[PBEsol+DMFT at 600 K] Mn2Nb20O17 (space group I4/mmm), double counting: following, bands: pbesol, kelvin: 600: magnetic ions' share of the states at the poorer edge of the gap by DMFT, taken as 0 if there is no gap or a wide band sets it = 0.00 %